According to r²SCAN, Th2ScB6C3 [P6/mmm, no. 191] has a wavelength at the reflectance minimum of 440 nm and a dip reflectance of 33 %. According to r²SCAN, Pd2RhSb [P4/mmm] has a wavelength at the reflectance minimum of 560 nm and a dip reflectance of 60 %. According to r²SCAN, Hf5Fe3 [P4/mmm, no. 123] has a wavelength at the reflectance minimum of 480 nm and a dip reflectance of 47 %. According to r²SCAN, Y4Co3Ge8 [Pmm2, no. 25] has a wavelength at the reflectance minimum of 740 nm and a dip reflectance of 43 %. At the r²SCAN level, ScMgGa [P6_3/mmc, no. 194] shows a wavelength at the reflectance minimum of 470 nm and a dip reflectance of 39 %. According to r²SCAN, Ru2RhGa3 [P4/mmm] has a wavelength at the reflectance minimum of 620 nm and a dip reflectance of 37 %. According to r²SCAN, CaHfTaIr2 [I-4m2, no. 119] has a wavelength at the reflectance minimum of 460 nm and a dip reflectance of 36 %. According to r²SCAN, Th4Pt3Au [Imm2, no. 44] has a wavelength at the reflectance minimum of 410 nm and a dip reflectance of 35 %.